DFT results

## lead(IV) sulfide [Pnnm], (010) surface, 10.5 Å thick film
mTASK results
ionization potential: 4.06 eV

## scandium triiodide, two-dimensional crystal
PBEsol results
ionization potential: 6.16 eV

## BiCsSTe [R3m], (11$\bar{2}$0) surface, 10.9 Å thick film
HSE06 results
ionization potential: 4.36 eV

## ZnSe [Pmmn], (100) surface, 8.0 Å film
PBEsol results
ionization potential: 5.87 eV
experiment: ZnSe (F-43m): ionisation energy 6.82 eV (vacuum-cleaved surface)

## Sr$_{2}$BaO$_{3}$ [Immm], (100) surface, 9.2 Å thick film
HISS results
ionization potential: 3.99 eV

## sodium nickelate [Pmmn], (100) surface, 4.2 Å thick film
HSE06 results
ionization potential: 5.01 eV

## Al$_{2}$GaB$_{2}$As$_{5}$ [R3m], (11$\bar{2}$0) surface, 3.8 Å thick film
r²SCAN results
ionization potential: 5.63 eV

## beta-potassium tetrahydroborate, (001) surface, 9.8 Å thick film
HISS results
ionization potential: 8.11 eV

## SrSn2Te3 [Pmc21], (110) surface, 4.0 Å film
HSE06 results
ionization potential: 5.23 eV

## Ga$_{2}$In$_{3}$As$_{2}$Sb$_{3}$ [I$\bar{4}$m2], (100) surface, 6.6 Å thick film
HSE06 results
ionization potential: 4.77 eV

## NiRhF6 [R-3], (10-10) surface, 4.3 Å film
HSE06 results
remark: doubtful: this k-mesh is coarse for a metal
ionization potential: 8.38 eV

## KCNSe [P2$_{1}$/c], (010) surface, 11.2 Å thick film
r²SCAN results
remark: doubtful: the cell isn't fully relaxed
ionization potential: 5.76 eV

## ZrS3 [P21/m], sheet, 1 layer
rev-vdW-DF2 results
ionization potential: 6.14 eV

## WAlLaO$_{6}$ [P312], (11$\bar{2}$0) surface, 10.1 Å thick film
LDA results
ionization potential: 7.33 eV

## In$_{4}$P$_{3}$As [R3m], (11$\bar{2}$0) surface, 6.3 Å thick film
HSE06 results
ionization potential: 5.53 eV

## In3Ga2As4Sb [Cm], (010) surface, 8.5 Å film
vdW-DF3-opt2 results
ionization potential: 5.03 eV

## tin(II) sulfide [Cmc2$_{1}$], two-dimensional crystal, 5-layer-thick film
HSE06 results
ionization potential: 4.85 eV
experiment: SnS (Pnma): ionisation energy 4.71 eV (single crystal, 300 K, XPS)

## ZnHgS$_{2}$ [Pna2$_{1}$], (010) surface, 15.9 Å thick film
r2SCAN+SOC results
ionization potential: 6.02 eV

## Sc2Se3 [Fddd], (001) surface, 22.8 Å film
HSE06 results
ionization potential: 5.70 eV

## Al$_{5}$As$_{2}$Sb$_{3}$ [Cm], (010) surface, 6.3 Å thick film
HSE06 results
ionization potential: 5.49 eV

## Bi$_{2}$Sb$_{4}$S$_{3}$Te$_{6}$ [Cm], two-dimensional crystal, 2-layer-thick film
HLE16 results
remark: doubtful
ionization potential: 6.37 eV

## VLiSe$_{2}$ [R3m], (11$\bar{2}$0) surface, 10.1 Å thick film
SCAN+rVV10 results
ionization potential: 4.97 eV

## Bi$_{2}$SSe$_{2}$, neutral vacancy on the Se sublattice (6-fold site) in a sheet, supercell size: 35 atoms
PBEsol results
remark: doubtful
ionization potential: 5.53 eV

## InCd$_{2}$NaS$_{4}$ [I$\bar{4}$2m], (100) surface, 15.1 Å thick film
MS1 results
ionization potential: 6.00 eV